DFT results

Within r²SCAN+rVV10, Au on W's site in free-standing monolayer 2H-WS2 (remark: such values missed their lab check) is found to have an ε(2-/-) − Ev of 2.53 eV, an Ec − ε(2-/-) of -0.55 eV and an ε(-1/-2) − E_vac of -3.42 eV.
Within LC-ωPBE-D3(BJ)/SMD//B3LYP-D4, HF attack on GeH2(GeH3)–OH (molecular model of germanium) in water with cleavage of the Ge–O bond (3 further explicit waters, etchant at 1 mol/L, associative path) (remark: this method missed its lab check; the change with temperature is unreliable) is found to have a log10 of the pseudo-first-order Eyring rate constant per bond in s⁻¹ at 80 °C and 1 mol/L etchant of 1.8.
Within optB88-vdW//rev-vdW-DF2, CH3OH(ads) → CH2OH(ads) + H(ads) on Rh(111) at a CH2CHCH2 precoverage of 3.0 nm⁻² (1.01 nm² cell) (remark: the same calculation in rev-vdW-DF2 missed its lab check on clean surfaces' barriers) is found to have a reaction barrier measured from the adsorbed reactant of 0.82 eV and an activation barrier for the back reaction starting from separately adsorbed products of 0.77 eV.
F on O's site in amorphous InGaZnO4 (cooled at 3 K/ps) (at an O site originally bonded to Ga at 1.84 Å, In at 2.06 Å, In at 2.12 Å, Fermi level at the conduction band minimum, against ½F2 and ½O2) was studied in r²SCAN (remark: a learned potential made the glass; not checked against measurements; one site in one model), where its energy of formation for charge state +1 equals -0.81 eV.
Within harmonic transition-state theory on rev-vdW-DF2, cyclo[CH2CH2CH2CH2CHCH]* → cyclo[CH2CH2CH2CHCHCH]* + H* on Ru(10-15) (remark: this method missed its lab check on barriers) is found to have a log10 of the forward rate coefficient in s⁻¹ at 200 °C of 13.0, a log10 of the forward rate coefficient in s⁻¹ at 300 °C of 13.1, a log10 of the forward rate coefficient in s⁻¹ at 400 °C of 13.1, a log10 kb (s⁻¹ per site, unit coverages) at 300 °C of 6.8 and a reactive sticking coefficient at 300 °C (log10) of 0.0.
An O atom (bonded to 2 In and 1 Zn; 3.78 Å from the defect) at an O vacancy (charge 0; the missing O was bonded to 3 In; nearest metals In at 1.6 Å, In at 2.0 Å, In at 2.3 Å, In at 3.6 Å and In at 3.6 Å) in amorphous indium zinc oxide with an atomic In:Zn ratio of 2:1 was studied in HSE06 on r²SCAN geometries (remark: such values missed their lab check; a learned potential made the glass; it may ionize in a larger cell), where its ¹⁷O quadrupolar coupling constant C_Q equals 5.33 MHz.
Within HSE06, a Si vacancy near the interface of coherently strained Si0.75Ge0.25 on a Si(001) substrate (7.6 Å into the Si0.75Ge0.25 from interface 1, at a site bonded to 1 Ge + 3 Si) (remark: one site in one model; one charge is only metastable; this method missed its lab check) is found to have a Franck–Condon (vertical) charge transition level, +2 → +1, above the Si0.75Ge0.25 valence band edge of -0.06 eV, a relaxation energy after the vertical transition from charge +2 to +1 of 0.13 eV and a ΔQ (+2/+1) of 3.2 amu^½ Å.
Within harmonic transition-state theory on optB88-vdW//rev-vdW-DF2, SiHCl3* dissociation into SiCl3* and H* on Si-terminated CoSi2(111) with 9.0 preadsorbed Cl atoms per nm² (1.12 nm² cell) (remark: the same calculation in rev-vdW-DF2 missed its lab check on clean surfaces' barriers; the barrier may be too high, as the path starts above the reactants' lowest state; the surface itself rearranges; the layer rearranges into a higher form than its reference, and a lower one may exist; may include a further rebuilding of the surface; may be too fast, as any rise to the separated fragments isn't counted) is found to have a decadic logarithm of the reactive sticking coefficient at 300 °C in the absence of blocking by the layer of -24.7.
Within HISS, a-In-Ga-Zn-O (In:Ga:Zn = 3:2:1) containing an O_i defect (at a site where it rests at charge 0 as a peroxide ion, with O bonded to Ga at 1.93 Å, In at 2.28 Å, and O bonded to In at 2.25 Å) (remark: a learned potential made the glass; not checked against measurements, and a related check on crystals missed; a single hole may be bound too weakly; one site in one model; includes a lasting rearrangement of the glass; a lower form of another sort isn't counted) is found to have an effective U of the defect of -1.92 eV.
the monocation [ScCl2(H2O)5]⁺ in water solution (pentagonal bipyramidal, singlet) was studied in B3LYP-D4/C-PCM with no outer waters, where its maximum harmonic frequency ω_max equals 3837 cm-1.
Within HSE06-D3(BJ)//r²SCAN+rVV10, ZrCl4 adsorbed on a full inhibitor layer of (dimethylamino)trimethylsilane (bound by SiMe3(NMe2) + H* → SiC3H9* + C2H7N; 2.8 per nm²), less one molecule per cell, on amorphous SiO2 with 4.1 OH/nm² (1.45 nm² cell) (remark: not checked against measurements; one patch of a glass that a learned potential made; the slab has a lower form) is found to have an E_ads of the molecule (negative = bound) of -0.98 eV.
Within r²SCAN, N_{Si} in Ti5Si3 (P63/mcm, No. 193) is found to have a relaxation volume in a 192-site supercell of -9.3 Å3, a distance from the point-defect atom to the closest titanium atom of 2.01 Å and a displacement of the N defect atom from its site center of 0.64 Å.
Within HSE06+D3(BJ)//r²SCAN+rVV10, a 4-atom Cu cluster on Si(111), with one CH3 on each top Si atom (lowest form found, unreacted with the surface) (remark: the same calculation in r2SCAN+rVV10 missed its lab check) is found to have an energy released per atom on forming the adsorbed cluster from free gas-phase atoms (positive if exothermic) of 1.58 eV and a binding energy relative to separate adsorbed clusters of 2 and 2 atoms (positive if bound) of 1.33 eV.
Within r²SCAN, an In atom (bonded to 6 O at 2.13 to 2.26 Å) in amorphous In-Zn oxide (In:Zn = 1:2) (defect-free, quenched sample 2) (remark: such values missed their lab check, which had only other elements; a learned potential made the glass) is found to have a ¹¹⁵In quadrupolar coupling constant C_Q of 143 MHz and an electric-field-gradient (EFG) asymmetry η of 0.69.
Within RPBE//rev-vdW-DF2, splitting of Ir(CH2CHCH2)(CO)* into co-products Ir(CH2CHCH2)* and CO* on the (211) face of iridium (remark: this method puts whole depositions too far uphill) is found to have a ΔE of reaction with adsorbates at infinite separation of -0.40 eV.
Within ωB97M(2)//PBE0-D3(BJ), the gas-phase reaction Y(OEt)3 → Y(OEt)2 + OEt (remark: not checked against measurements) is found to have a bond dissociation enthalpy at 298 K of 451.2 kJ mol⁻¹.
Within vdW-DF2, HfCl4 adsorbed on bare NiSi(010), in the setting Pnma, whose b is the shortest axis (coverage 0.89 per nm², intact) (remark: not checked against measurements; the thin slab distorts; the surface is metastable, as it has a lower form) is found to have a binding energy to the surface (negative if bound) of -0.49 eV.
oxygen vacancy in amorphous indium–gallium–zinc oxide (In:Ga:Zn atomic ratio 5:1:3) was studied in r²SCAN (remark: a learned potential made the glass; not checked against measurements; the RPA puts such levels lower in energy; some of its traps are shallow in r2SCAN, and may ionise in a larger cell), where its standard deviation over samples of the +2/0 transition level, between each charge's most stable site equals 0.09 eV.
an interstitial Ca atom in organosilicate glass (SiCOH) with one methyl per three Si atoms (mean over cells' lowest sites) was studied in DD-PBE0 on r²SCAN geometries (remark: not checked against measurements; the glass is a bond-switching model), where its ε(0/2+) − Ev equals 6.24 eV.
Within r²SCAN with an RPA correction, the I2 stacking fault on (0001) in BeO (P63mc) (remark: the same calculation in r2SCAN missed its lab check) is found to have a fault energy per unit area of 78.7 mJ/m².
MeCHO adsorbed on bare monoclinic WO3(001) (coverage 0.92 per nm², intact) was studied in r²SCAN+rVV10, where its min. d(O–W), adsorbate O to surface W equals 2.26 Å, its largest change in C-O bond length on adsorption equals 0.023 Å, its largest change in carbon-carbon bond length on adsorption equals -0.022 Å and its largest change in C-H bond length on adsorption equals -0.015 Å.
Within PBE0-D3(BJ)//ωB97X-D3(BJ), the gas-phase dissociative electron attachment e⁻ + W(tBu)F5 → W(tBu)F4 + F⁻ (remark: not checked against measurements) is found to have a thermochemical onset at 0 K of 0.94 eV.
Within PBE0-D3(BJ)/SMD//B3LYP-D4, the reaction in which the F⁻ anion in water splits the Si–N bond of Si(NH2)-NH at one vertex of a Si4(NH)6 cage mimicking silicon nitride (all other vertices bearing H) (3 further explicit waters, etchant at 1 mol/L, associative path) (remark: this method missed its lab check; ωB97M-V's Si-N barriers are far below those from measured etch rates) is found to have a largest free energy barrier at 25 °C measured from the reactants or any preceding minimum of 55.2 kJ mol⁻¹ and a log10 of the pseudo-first-order Eyring rate constant per bond in s⁻¹ at 25 °C and 1 mol/L etchant of 3.1.
The band of the rock of CH3 bonded to Si (the 3rd highest in wavenumber of 3 such; one mode per cell) at the reacting site after the step O-H* + SiMe3Cl → O-SiMe3* + HCl on hydroxylated α-Al2O3(0001) surface with 15.3 bridging OH groups per nm² (1.4 nm² cell) was studied in PBEsol (remark: not checked against measurements; the product may have lower forms; rough, from few k-points), where its sum of the two in-plane components of the infrared intensity per cell equals 0.2 km/mol.